DFT results

With DFT (PBEsol), we obtain for SbS (space group C2/c) a G of 7 GPa and a Young's modulus E of 17 GPa.
Calculations on Y6ZrTe8 (space group P-1) with DFT (r2SCAN) yield a G of 30 GPa and a Young's modulus E of 75 GPa.